{"formula": "BaSbBiO6", "sg": "P312", "xc": "r²SCAN", "remark": "without LO-TO splitting", "top zone-centre optical mode [cm-1]": 639}
{"formula": "tetragonal Rh5Ir", "sg": "P4/mmm, no. 123", "xc": "r²SCAN", "DOS within ~0.2 eV of E_F [states/eV per atom]": 1.165, "orientationally averaged unscreened plasma frequency [eV]": 9.228, "basal-plane Drude plasma energy ħω_p [eV]": 9.437, "bare c-axis plasma frequency ω_p,c [eV]": 8.797, "ρ_0λ averaged over transport directions [10⁻¹⁶ Ω m²]": 3.800, "resistivity–mean free path product in the basal plane [10⁻¹⁶ Ω m²]": 3.619}
{"formula": "monoclinic MgZn3Si4O12", "sg": "C2, no. 5", "xc": "SevenNet-0 (machine-learned potential)", "bulk modulus K [GPa]": 108}
{"formula": "monoclinic scandium(III) selenide (Sc2Se3)", "sg": "P2_1/m, no. 11", "xc": "r2SCAN+D3(BJ)-ATM", "ε_∞ (isotropic average)": 7.911, "mean long-wavelength refractive index": 2.813}